DFT results

Compound & System & Functional & Remark & Arrhenius activation energy of the reaction from the adsorbed state (400 °C) [eV] & Log10 of the rate constant of the reaction from the adsorbed state in s⁻¹ (400 °C) & Log10 of the reverse rate constant in s⁻¹ (400 °C) & Arrhenius activation energy of desorption of the gaseous product (400 °C) [eV] & Log10 of the rate constant of desorption of the gaseous product in s⁻¹ (400 °C) & Log10 of the reaction probability per collision (400 °C) \\
\hline
amorphous SiO2 with 4.1 OH per nm² & reaction O-H* + MoO2Cl2 → O-MoO2Cl* + HCl at a full inhibitor layer of benzotriazole (bound by benzotriazole + OH* → C6H4N3* + H2O; 2.1 per nm²), 1.45 nm² cell, gas at 10 Pa & transition-state theory on HSE06-D3(BJ)//r2SCAN+rVV10 & not checked against measurements; one patch of a glass that a learned potential made; the slab has a lower form; with estimated vibrations & 1.41 & 2.6 & 9.4 & 0.42 & 11.9 & -5.6 \\